W(NtBu)2(NMe2)2 adsorbed on bare rutile SnO2(110), molecular adsorbate, areal density 0.58 nm⁻²
functional: r2SCAN+rVV10
remark: not checked against measurements; partly dissociated, with a bond stretched by over 18%; the gap nearly closes, so it's sensitive to the cell and method; depends on the slab's thickness
adsorption energy (negative if bound): -3.00 eV

a-InGaZnO (In:Ga:Zn = 2:3:1), O atom (neighbours Ga at 1.87 Å (which has 4 O), Ga at 1.93 Å (4 O), Ga at 1.94 Å (5 O); 2.69 Å from the defect) at an O vacancy (charge +2; the missing O was bonded to 1 In, 2 Ga and 1 Zn; nearest metals Zn at 2.2 Å, Ga at 2.3 Å, Ga at 2.3 Å, In at 2.5 Å and Ga at 3.3 Å)
functional: r2SCAN
remark: not checked against measurements; a learned potential made the glass; includes a lasting rearrangement of the glass; without the cell's charged background, about 0.2 eV higher per unit of positive charge; with the core hole its sign may differ
initial-state O 1s binding-energy shift (relative to its element's mean in the defect-free film): 0.76 eV
initial-state O 1s binding-energy shift (relative to the same atom without the defect): 0.60 eV

amorphous In-Ga oxide (In:Ga = 3:1), O atom (bonded to 3 In and 1 Ga at 1.98 to 2.22 Å), defect-free, quenched sample 8
functional: LAK on r2SCAN geometries
remark: such values missed their lab check; a learned potential made the glass
quadrupole coupling C_Q of ¹⁷O: 2.80 MHz

amorphous Ga-Zn mixed oxide with a molar Ga-to-Zn ratio of 2:1, Zn atom (bonded to 4 O; 3.57 Å from the defect) at an O vacancy holding two H (charge 0; as two H on metals; the missing O was bonded to 2 Ga and 2 Zn; nearest metals Ga at 2.2 Å, Ga at 2.4 Å, Zn at 2.5 Å, Zn at 2.6 Å and Ga at 3.6 Å)
functional: r2SCAN
remark: not checked against measurements; a learned potential made the glass; with the core hole its sign may differ
initial-state Zn 1s binding-energy shift (relative to its element's mean in the defect-free film): 0.12 eV
initial-state Zn 1s binding-energy shift (relative to the same atom without the defect): 0.38 eV